{"compound": "TaNb3V2Se16S2", "space_group": "Pm", "system": "double counting: fixed, bands: pbesol, kelvin: 600", "method": "PBEsol+DMFT at 600 K with a fixed double counting", "magnetic ions' share of the states at the poorer edge of the gap by DMFT, taken as 0 if there is no gap or a wide band sets it [%]": 0.00}
{"compound": "HoTi2Al", "space_group": "R-3m", "method": "r²SCAN", "remark": "4f moments left out", "largest atomic moment [μB]": 0.19, "magnetisation [T]": 0.00, "size of the spin polarisation at Fermi level [%]": 0.00, "lead of parallel spins over the best other order [meV per magnetic atom]": -7}